First-principles data

| Compound | Space group | Case | measured | Functional | Remark | Result |
|---|---|---|---|---|---|---|
| HfTaSe3Te | P3m1 | neutral Ta-on-Hf antisite, 24-atom cell, from the pure elements | - | r2SCAN+D3(BJ) | - | formation enthalpy 2.09 eV |
| ordered In₀.₅Ga₀.₂₅Al₀.₂₅Sb | No. 115 | neutral indium-on-gallium antisite, 32-atom cell, from the pure elements | - | PET-MAD-S 1.6 (machine-learned potential) | - | formation enthalpy -0.04 eV |
| SrPbTe₂ | No. 162 | - | - | HSE06 hybrid DFT | - | cell volume per atom 36.7 Å3/atom |
| Ru₃RhAl₄(100) surface | No. 139 | 8.4 Å film | - | r2SCAN meta-GGA | - | electron work function 4.75 eV |
| zinc selenide(001) surface | No. 136 | 12.0 Å film | ZnSe (F-43m): surface energy 0.6 J/m² ((110) face, fracture energy, fracture experiments) | DFT-LDA | doubtful: it includes the strain energy of another functional's geometry | specific surface energy 0.57 J/m² |
| K₃TiTa₂O₉ | No. 164 | - | - | DFT (PBEsol) | - | D(E) averaged from about 0.4 eV below to about 0.4 eV above EF 0.374 states/eV per atom |
| Ba₂Pd₄AuSn₃ | No. 115 | silicon on the tin site (5-fold site), 16.7% Si | - | HISS | - | D(E) averaged from about 0.4 eV below to about 0.4 eV above EF 0.379 states/eV per atom |
| CaNbIr₂Al(100) surface | No. 119 | 8.3 Å film | - | DFT-LDA | - | D(E) averaged from about 0.2 eV below to about 0.2 eV above EF 0.800 states/eV per atom |
| niobium pentoxide | No. 12 | - | - | HSE06 hybrid DFT | doubtful: a label or description may not fit the structure that was computed | a 8.469 Å; unit cell dimension b 6.660 Å; c lattice constant 5.763 Å |
| Sc2RuIr | Fm-3m | - | - | HSE06 hybrid DFT | doubtful: it includes the strain energy of another functional's geometry | formation enthalpy -1.03 eV/atom |
| MgCdZnS3 | C2 | - | - | r2SCAN meta-GGA | - | a 5.618 Å; unit cell dimension b 17.02 Å; c lattice constant 3.972 Å |
| trichromium silicide | No. 223 | - | - | TM | - | D(E) averaged from about 0.4 eV below to about 0.4 eV above EF 0.676 states/eV per atom |
| ordered Ga₀.₅Al₀.₅As₀.₂₅Sb₀.₇₅ | No. 115 | zinc on the gallium site, 1 in 8 | - | r2SCAN meta-GGA | - | a 4.255 Å; c lattice constant 12.16 Å; mean dopant-site bond length (CN = 4) 2.567 Å; change in average atomic volume -0.272 % |
| Ca2Zn4Ga3Si | P-4m2 | neutral Zn vacancy (site 3 of 3), 30-atom cell, from the pure elements | - | HSE06 hybrid DFT | doubtful: it includes the strain energy of another functional's geometry | formation enthalpy 0.16 eV |
| Mg₆CuGa₂ | No. 189 | neutral magnesium vacancy defect (13-fold site), 27-atom cell | - | vdW-DF2 | - | D(E) averaged from about 0.4 eV below to about 0.4 eV above EF 0.369 states/eV per atom |
| Ta4Ga2N | Pbam | (100) surface, 3.6 Å film | - | DFT (PBEsol) | - | electron work function 4.31 eV |
| Cd2HgTe3 | Cmc21 | (110) surface, 13.8 Å film | - | HSE06 hybrid DFT | - | calculated energy band gap 1.75 eV |
| Rb₂PdH₄ | No. 136 | - | - | r2SCAN meta-GGA | - | calculated energy band gap 3.31 eV |
| Cs₂MnCl₄Br₂ | No. 139 | - | - | WC | doubtful: it includes the strain energy of another functional's geometry | formation enthalpy -1.65 eV/atom |
| ordered Hf₀.₁₂₅Ti₀.₈₇₅N | No. 12 | zirconium on the titanium site (site 4 of 4), 1 in 21 | - | r2SCAN meta-GGA | - | substitutional energy 0.41 eV |
| NiAgCu₂In₂ | No. 156 | - | - | HSE06 hybrid DFT | - | D(E) averaged from about 0.4 eV below to about 0.4 eV above EF 0.264 states/eV per atom |
| Hf₂NbSnS₈ | No. 10 | atomically thin sheet, 2 layers | - | rev-vdW-DF2 | - | electron work function 5.84 eV |
| NbNi₂Zn₃(110) surface | No. 123 | 8.1 Å film | - | HSE06 hybrid DFT | - | D(E) averaged from about 0.2 eV below to about 0.2 eV above EF 0.399 states/eV per atom |
| CoWP₂ | No. 194 | - | - | r2SCAN meta-GGA | doubtful | D(E) averaged from about 0.2 eV below to about 0.2 eV above EF 0.412 states/eV per atom |